Crystal & Symmetry & Case & Theory & Remark & Result \\
\hline
Fe8InGaAl6 & Fmmm & no spin & PBEsol & - & lattice parameter along the a axis 5.776 Å; length of lattice vector b 8.164 Å; c-axis lattice parameter 16.30 Å; D$_{calc}$ 6.853 g cm⁻³; mean NN distance 2.469 Å \\
trigonal Au$_{4}$Ga$_{3}$Bi$_{3}$ & No. 156 & -0.5% (0001) biaxial strain & r²SCAN & - & strain component in the direction normal to (0001) 0.631 % \\
InGaAl5N7 & R3m & - & HSE06 & - & D$_{calc}$ 4.417 g cm⁻³; mean NN distance 1.902 Å; lattice parameter along the a axis 3.157 Å; c-axis lattice parameter 54.53 Å; average distance from the N site to its 4 nearest neighbors 1.941 Å \\
trigonal Zr$_{3}$NbIn$_{2}$C$_{2}$ & No. 156 & - & MACE-MPA-0 (machine-learned potential) & - & G$_{VRH}$ 75.26 GPa; Hill Young's modulus E$_{H}$ 190.8 GPa; stiffness matrix element C11 240.7 GPa; stiffness matrix element C12 93.65 GPa; stiffness matrix element C13 82.36 GPa; stiffness matrix element C33 235.9 GPa \\
B19 WIr & No. 51 & uniaxial ε_[001] = +2.4%, ε$_{⊥}$ = 0 & r²SCAN & doubtful & average v$_{F}$ 5.327 10⁵ m/s \\
TiPtCo2Si4 & Pm & - & PBEsol & - & N(E) within ~0.2 eV of E$_{F}$ 0.597 states/eV per atom \\
trigonal PbZn$_{2}$SSe$_{2}$ & No. 156 & - & HSE06 & doubtful: so small a gap may close between the k-points & calculated band gap 0.09 eV \\
skippenite (Bi$_{2}$Se$_{2}$Te) & - & uniaxial ε_[0001] = +3.6%, ε$_{⊥}$ = 0 & HSEsol & - & photon energy at which the absorption coefficient reaches 10 μm⁻¹ 1.833 eV; optical reflectance for 589 nm light 54.41 %; refractive index at a wavelength of 589 nm 6.076; absorption index k at 589 nm 1.800; refractive index at a wavelength of 193 nm 0.933; absorption index k at 193 nm 1.487 \\